Simulation summary

DFT (r2SCAN) run on silicon, defect pair of a substitutional Sn atom and a Si vacancy (Sn_{Si}–Vac_{Si}), charge state -2 (remark: such values missed their lab check; one k-point can split like atoms by about 0.3 eV; the frozen core may make Si's shifts 10 to 20% too large) finished: initial-state Si 2p core-level shift (CLS) in binding energy vs. pristine bulk, mean over 6 atoms 2.8 Å from the defect centre = -0.84 eV, initial-state Si 2p core-level shift (CLS) in binding energy vs. pristine bulk, mean over 4 atoms 4.1 Å from the defect centre = -0.65 eV, initial-state Si 2p core-level shift (CLS) in binding energy vs. pristine bulk, mean over 6 atoms 4.7 Å from the defect centre = -0.37 eV
DFT (r2SCAN) run on hafnon (hafnium orthosilicate), Ti replacing Hf (Ti_{Hf}), charge state 0 (remark: such values missed their lab check; the frozen core may make Si's shifts 10 to 20% too large) finished: initial-state Si 2p core-level shift (CLS) in binding energy vs. pristine bulk, mean over 2 atoms 3.0 Å from the defect centre = -0.04 eV, initial-state Si 2p core-level shift (CLS) in binding energy vs. pristine bulk, mean over 4 atoms 3.6 Å from the defect centre = 0.06 eV
DFT (r2SCAN) run on low quartz (silicon dioxide), defect pair of Ge replacing Si and Ge replacing Si (Ge_{Si}–Ge_{Si}), charge state 0 (remark: such values missed their lab check) finished: initial-state Si 2p core-level binding energy shift relative to the pristine crystal for an atom 3.8 Å from the defect center = -0.01 eV, initial-state Si 2p core-level binding energy shift relative to the pristine crystal for an atom 3.9 Å from the defect center = 0.02 eV, initial-state Si 2p core-level binding energy shift relative to the pristine crystal for an atom 4.1 Å from the defect center = -0.04 eV, initial-state O 1s core-level binding energy shift relative to the pristine crystal for an atom 4.4 Å from the defect center = 0.05 eV, initial-state Si 2p core-level binding energy shift relative to the pristine crystal for an atom 4.5 Å from the defect center = -0.03 eV, initial-state O 1s core-level binding energy shift relative to the pristine crystal for an atom 4.7 Å from the defect center = 0.06 eV
DFT (r2SCAN) run on 4H-silicon carbide [P6₃mc], defect pair of a C vacancy defect and a C vacancy defect (Vac_{C}–Vac_{C}), 4H phase, q = -2, C lattice site with 4 C–Si distances of 1.89 Å (remark: such values missed their lab check; the frozen core may make Si's shifts 10 to 20% too large) finished: initial-state Si 2p core-level binding energy shift relative to the pristine crystal for an atom 1.0 Å from the defect center = -1.28 eV, initial-state Si 2p core-level binding energy shift relative to the pristine crystal for an atom 2.2 Å from the defect center = -0.38 eV, initial-state Si 2p core-level binding-energy shift relative to the perfect crystal (single atom 2.3 Å from the defect center, lower value of the 2 inequivalent sites at that distance) = -1.18 eV, initial-state Si 2p core-level binding energy shift relative to the pristine crystal for an atom 2.3 Å from the defect center (higher value of 2 inequivalent site types at that distance) = -0.85 eV, initial-state Si 2p core-level binding energy shift relative to the pristine crystal for an atom 2.4 Å from the defect center = -1.22 eV, initial-state Si 2p core-level binding energy shift relative to the pristine crystal for an atom 3.2 Å from the defect center = -1.14 eV
DFT (r2SCAN) run on sinoite (disilicon dinitride oxide), defect pair of an O antisite on the N site and a Si vacancy defect (O_{N}–Vac_{Si}), charge state +1 (remark: such values missed their lab check; the frozen core may make Si's shifts 10 to 20% too large) finished: initial-state Si 2p core-level binding energy shift relative to the pristine crystal for an atom 2.6 Å from the defect center = 0.53 eV, initial-state Si 2p core-level binding energy shift relative to the pristine crystal for an atom 2.7 Å from the defect center = 0.73 eV, initial-state Si 2p core-level binding energy shift relative to the pristine crystal for an atom 2.8 Å from the defect center = 0.66 eV, initial-state Si 2p core-level binding-energy shift relative to the perfect crystal (single atom 3.1 Å from the defect center, lower value of the 2 inequivalent sites at that distance) = 0.73 eV, initial-state Si 2p core-level binding energy shift relative to the pristine crystal for an atom 3.1 Å from the defect center (higher value of 2 inequivalent site types at that distance) = 1.21 eV, initial-state Si 2p core-level binding energy shift relative to the pristine crystal for an atom 3.3 Å from the defect center = 1.23 eV
DFT (r2SCAN) run on zinc blende Si₀.₅Ge₀.₅ [F-43m], Zn replacing Si (Zn_{Si}), ordered alloy phase, net charge -2 (remark: such values missed their lab check; one k-point can split like atoms by about 0.3 eV; the frozen core may make Si's shifts 10 to 20% too large) finished: initial-state Si 2p core-level shift (CLS) in binding energy vs. pristine bulk, mean over 12 atoms 3.9 Å from the defect centre = -0.58 eV
DFT (r2SCAN) run on beta-silicon nitride [P6₃/m], defect pair of Mg replacing Si and P replacing Si (Mg_{Si}–P_{Si}), charge state -1 (remark: such values missed their lab check) finished: initial-state Si 2p core-level binding-energy shift relative to the perfect crystal (single atom 4.4 Å from the defect center, lower value of the 2 inequivalent sites at that distance) = -1.10 eV, initial-state Si 2p core-level binding energy shift relative to the pristine crystal for an atom 4.4 Å from the defect center (higher value of 2 inequivalent site types at that distance) = -0.15 eV